crystal	space group	method	heat of formation [eV atom⁻¹]
tetragonal PbCdHg$_{2}$Se$_{4}$	I$\bar{4}$2m	MACE-MPA-0 (machine-learned potential)	-0.3